trigonal AgAsSe [P-3m1, No. 164]; DFT (r2SCAN); out-of-plane (c-axis) ρλ product: 58.86 10⁻¹⁶ Ω m²
tetragonal LaHf2Ni [P4/mmm, No. 123]; DFT (r2SCAN); out-of-plane (c-axis) ρλ product: 12.51 10⁻¹⁶ Ω m²
tetragonal Mg3Ti2Ru [P4/mmm, No. 123], in the Mg3Sc2Ru lattice; DFT (r2SCAN); out-of-plane (c-axis) ρλ product: 26.49 10⁻¹⁶ Ω m²
hexagonal TiCuZn [P63/mmc, No. 194]; DFT (PBEsol); out-of-plane (c-axis) ρλ product: 8.838 10⁻¹⁶ Ω m²